Calculated properties

[PET-OMat-S (machine-learned potential)] Al6P5As in C222: energy of formation = -0.60 eV/atom
[GGA-PBE] ordered Cd0.25Hg0.75S0.25Te0.75 in #25, +1.5% [100] uniaxial strain: volume = 34.2 Å³/atom
[GGA-PBEsol] Ta2CS in Amm2, +2.4% biaxial strain in the (001) plane, other dimensions held: mean distance to the nearest neighbour = 2.196 Å, shortest distance from C to its first shell of neighbours = 2.015 Å, longest distance from C to its first shell of neighbours = 2.326 Å
[HSEsol] O6 Sn1 Sr2 Ti1 in #123, same cell size and shape as Ba2TiSnO6: calculated smallest direct gap = 3.582 eV